First-principles data

crystal; space group; system; method; result
Al3N2As; P3m1; (11-20) surface, 6.5 Å film; DFT-PBEsol; γ_surf 0.69 J m⁻²
SnGe2SeTe2; Cm; -; DFT-r2SCAN; "a-axis lattice constant 7.859 Å; unit-cell edge length b 4.205 Å; c-axis length 10.31 Å"